Computed values

crystal  space group  system  functional  remark  result
TiV2O4  Cmmm  temperature: 300  Boltzmann equation in r2SCAN+U  -  mean relative phonon linewidth at 300 K (BTE, r2SCAN+U) 4.02 %; κ_C/(κ_P + κ_C) at T = 300 K (r2SCAN+U phonon BTE) 2.69 %
Mn3Al2Ge  Cmmm  -  time-dependent r2SCAN  -  main EELS peak energy (TDDFT) 18.3 eV
Sr2NiSi  R3m  -  r2SCAN  the magnetic order is undecided  net spin moment 0.03 μB/atom
Ag2BeGeS4  I-4  -  r2SCAN  -  heat of formation -0.53 eV per atom